{"formula": "OH-terminated amorphous InGaZnO4 (6.9 OH nm⁻²)", "case": "band of the O-H stretch of OH bonded to two Zn (one mode per cell) at the reacting site after the step O-H* + O-AlMe2* → (O)2AlMe* + CH4 (earlier: AlMe3 monomer binds at O-H and loses Me as CH4), slab model with a cell area of 1.2 nm²", "xc": "r2SCAN+rVV10", "remark": "such values missed their lab check in r2SCAN+rVV10; one small patch, and a learned potential made the glass; noisy force constants; the product may have lower forms", "wave number (harmonic) [1/cm]": 3735, "anharmonic frequency (Morse estimate) [1/cm]": 3545, "ω_harm (D in place of H) [1/cm]": 2719}
{"formula": "sinoite (Si2N2O)", "case": "N on the O site complexed with B on the Si site, charge -1, spin 1/2, about C1 symmetry, nucleus: O with 2 Si at 1.61 to 1.63 Å, 5.01 Å from the atom with the most spin", "xc": "r2SCAN on HSE06 geometries", "CQ(¹⁷O) [MHz]": -5.11, "spin-up minus spin-down electron count in the atom's Voronoi cell [electrons]": 0.003}